Simulation summary

LAK on r2SCAN geometries predicts that ZnO:Y (P63mc, [Y] = 1.2×10²¹ cm⁻³, 2.78% of Zn sites) (non-SOC calculation, ordered array of neutral impurities, host at its undoped r2SCAN lattice constants) (remark: not checked against measurements) has a height of the Fermi level above the conduction band bottom for rigid-band doping of the pure crystal to the same free-electron density of 1.181 eV and a Fermi-level DOS of the undoped crystal in the rigid-band approximation (RBA) at the same electron density n of 2e+21 per eV per cm³.
HSE06 on r2SCAN geometries predicts that 3C-SiC (space group F-43m) doped with 1.5×10²¹ cm⁻³ P occupying 3.12% of the Si sites (non-SOC calculation, ordered array of neutral impurities, host at its undoped r2SCAN lattice constants) (remark: not checked against measurements) has a Fermi level position above the CBM of 0.651 eV.
LAK on r2SCAN geometries gives 3C-SiC (space group F-43m) with 0.926% of the C atoms replaced by Bi (4.5×10²⁰ cm⁻³) (non-SOC calculation, ordered array of neutral impurities, host at its undoped r2SCAN lattice constants) (remark: not checked against measurements; the Fermi level is uncertain) a Fermi level position above the CBM of 0.179 eV.
r2SCAN gives Sb-doped SiGe (F-43m, 7.3×10²⁰ cm⁻³, 3.12% of Ge sites substituted) (atomically ordered alloy, neutral dopants on a regular lattice, r2SCAN cell of the dopant-free crystal, SOC off) (remark: not checked against measurements) a height of the Fermi level above the conduction band bottom for rigid-band doping of the pure crystal to the same free-electron density of 0.234 eV and a Fermi-level DOS of the undoped crystal in the rigid-band approximation (RBA) at the same electron density n of 4.9e+21 per eV per cm³.